Calculations on AuBiS (space group P1, triclinic) with optB88-vdW (remark: doubtful: the cell's symmetry or starting geometry may have kept it from a lower structure) yield a formation energy of 0.0 eV per atom.

With DFT-r2SCAN, we obtain for MnNi7 (space group R-3m, rhombohedral) (remark: doubtful) a formation energy of 0.0 eV per atom.

With rev-vdW-DF2, we obtain for VMo3Se6Te2 (space group P3m1, trigonal) a formation energy of -0.6 eV per atom.

Calculations on Y4Au2ZnGa (space group R-3m) with PET-OMat-S (machine-learned potential) yield a formation energy of -0.7 eV per atom.

With DFT-HSE06, we obtain for FeRu5Sn6 (space group C2/m, monoclinic) a formation energy of -0.2 eV per atom.

Calculations on Ag2Pd2SbAs (space group P4mm) with vdW-DF-cx (remark: doubtful: it includes the strain energy of another functional's geometry) yield a formation energy of -0.1 eV per atom.

When CuS (P63/mmc) is measured, the formation enthalpy is -53.1 kJ/mol (298 K). Calculations on copper(II) sulfide (CuS) (space group P63mc, hexagonal) with RPA@r²SCAN yield a formation energy of -0.2 eV per atom.

Calculations on LiTiHf2O6 (space group I4/m, tetragonal) with DFT (LDA) (remark: doubtful: it includes the strain energy of another functional's geometry) yield a formation energy of -3.0 eV per atom.

Calculations on ScHf3C2Se2 (space group P3m1, trigonal) with DFT-r2SCAN yield a formation energy of -1.4 eV per atom.

Calculations on YZn4In (space group Cmmm, orthorhombic) with DFT-PBEsol yield a formation energy of -0.3 eV per atom.

Calculations on TaRe3Se6Te2 (space group P-6m2) with DFT (LDA) (remark: doubtful: it includes the strain energy of another functional's geometry) yield a formation energy of -0.1 eV per atom.

Calculations on CdGeIn2O5 (space group P3m1, trigonal) with SevenNet-0 (machine-learned potential) (remark: doubtful: it includes the strain energy of another functional's geometry) yield a formation energy of -1.1 eV per atom.

Calculations on BaCrF6 (space group Fm-3m, cubic) with DFT (LDA) (remark: doubtful: it includes the strain energy of another functional's geometry) yield a formation energy of -3.2 eV per atom.

With DFT-r2SCAN, we obtain for Cd2Sn2HgTe5 (space group P-1, triclinic) (ordering with P-1 symmetry, 56% of pairs unlike) a formation energy of -0.3 eV per atom.

Calculations on InAl2P2As (space group Imm2, orthorhombic) with DFT-PBEsol yield a formation energy of -0.4 eV per atom.

With SevenNet-l3i5 (machine-learned potential), we obtain for Ba2SrCaSe3S (space group P1, triclinic) a formation energy of -2.0 eV per atom.

With DFT-HSE06, we obtain for Be3HgTe4 (space group P-43m) a formation energy of -0.4 eV per atom.

Calculations on KBrCl6 (space group C2/m, monoclinic) with DFT-r2SCAN yield a formation energy of -0.6 eV per atom.

Calculations on MgSn3N4 (space group I4/mmm, tetragonal) with WC yield a formation energy of -0.1 eV per atom.

With TM, we obtain for Ni2PdCuIn2 (space group P-6m2, hexagonal) (remark: doubtful: it includes the strain energy of another functional's geometry) a formation energy of -0.1 eV per atom.

Calculations on La5Zn3 (space group P63/mcm) with SevenNet-0 (machine-learned potential) yield a formation energy of -0.2 eV per atom.

With PET-MAD-S 1.6 (machine-learned potential), we obtain for Mg4Zn3CdTe8 (space group C2, monoclinic) a formation energy of -0.8 eV per atom.

With SevenNet-l3i5 (machine-learned potential), we obtain for LiBi2NbSe6 (space group C2/m, monoclinic) a formation energy of -0.5 eV per atom.

With PET-OMat-S (machine-learned potential), we obtain for FeCu2Co2Pt4 (space group Cm, monoclinic) a formation energy of -0.1 eV per atom.